First-principles data

CdSe (Fm-3m), +1% biaxial strain in the (001) plane by hybrid DFT (HSE06) (remark: doubtful) => calculated band gap 0.5 eV [measured: unstrained CdSe (P63mc): band gap = 1.73 eV (bulk)]
Li2AgZn (P4/mmm, tetragonal), at 6 GPa by hybrid DFT (HSE06) (remark: without LO-TO splitting) => top zone-centre optical mode 431 1/cm